NiAl [Pm-3m], dissolved Pt, rich limits set by the pure elements or spontaneous vacancies, ignoring other compounds
functional: optB86b-vdW on r2SCAN geometries
remark: the same calculation in r2SCAN missed its lab check
Q (V_Ni mechanism, equilibrium, Ni-rich, from the most stable site): 3.88 eV
equilibrium activation energy for diffusion by the Ni vacancy mechanism, relative to its most stable site (Al-rich limit): 2.65 eV